[GGA-PBEsol] Mg3NbAu4 (P4/mmm): cell volume per atom = 17.1 Å^3/atom